## BSe (P-3m1)
evGW0@r2SCAN results
calculated minimum direct band gap: 4.395 eV